Simulation summary

r²SCAN gives Fe₆Ge₅Li [R3̄m, no. 166] a CIE L* of 77, an a* of -1, a CIELAB b* of 4 and a CIELAB chroma C* of 4.

r²SCAN+rVV10 gives La₆NP₂ [P2₁/c, no. 14] a Bader volume averaged over La sites of 28.6 Å³, a Bader volume averaged over P sites of 30.1 Å³ and a Bader volume averaged over N sites of 14.8 Å³.